{"compound": "Ir3MoTi4", "space_group": "Fmmm, No. 69", "method": "r2SCAN meta-GGA", "remark": "doubtful: the k-mesh, or the interpolation on it, may be too coarse", "lattice constant a [Å]": 6.220, "lattice parameter b [Å]": 6.252}
{"compound": "Si3CGe2", "space_group": "C2221, No. 20", "system": "neutral point defect V_Ge (site 2 of 2), 24-atom supercell, referenced to the pure elements", "method": "MACE-MPA-0 (machine-learned potential)", "E_form [eV]": 0.78}
{"compound": "VNa2KO4", "system": "(100) surface slab, ca. 14 Å thick, in the ordered crystal's own setting", "method": "HSE06 hybrid DFT", "electron affinity χ [eV]": 2.17}
{"compound": "VLuO4", "space_group": "C2/c, No. 15", "system": "point defect Te_V, substitution level 1/4", "method": "RS-DDH", "remark": "doubtful", "calculated max. energy gap near E_F [eV]": 1.966, "experimental value": "undoped VLuO4 (I41/amd): band gap 3.8 eV (single crystal)"}
{"compound": "Ga2Ni2YMg", "space_group": "P-3m1, No. 164", "method": "SevenNet-l3i5 (machine-learned potential)", "frequency of the lowest Γ-point optical mode (negative values denote imaginary frequencies) [cm-1]": 62.12}
{"compound": "Fe4Co3", "system": "(001) film, about 10 Å thick ({100} on the underlying cubic axes), with Ru for the outermost Fe", "method": "WC", "calculated band gap E_g [eV]": 0.00}
{"compound": "InB2P2As", "space_group": "P3m1, No. 156", "system": "(11-20) slab, 7.0 Å thick film", "method": "HSE06 hybrid DFT", "electron affinity χ [eV]": 4.26}
{"compound": "MgCuAs", "space_group": "P3m1", "system": "neutral Cu vacancy (10-fold site), 54-atom cell, from the pure elements", "method": "r2SCAN meta-GGA", "E_form [eV]": -0.53}
{"compound": "Fe5TaTi4", "space_group": "P4/mmm, No. 123", "system": "(1 1 0) slab, 8.3 Å thick film", "method": "DFT (PBEsol)", "remark": "doubtful", "spin polarisation in the vicinity of the Fermi level [%]": -6.02, "highest spin moment of any atom [μB]": 0.312}
{"compound": "Co3Nb2Ge", "space_group": "P63/mmc, No. 194", "method": "HSE06 hybrid DFT", "density of states within about 0.4 eV of the Fermi energy [states/eV per atom]": 0.663}
{"compound": "IrRh3", "space_group": "Pmmm", "system": "(110) surface, 8.8 Å film", "method": "SOGGA", "remark": "doubtful: it includes the strain energy of another functional's geometry", "surface energy γ [J m-2]": 2.67}
{"compound": "Ga2WHf2", "space_group": "P4/mbm, No. 127", "system": "neutral point defect W_Hf, supercell size: 30 atoms", "method": "r²SCAN+rVV10", "density of states within about 0.4 eV of the Fermi energy [states/eV per atom]": 0.453}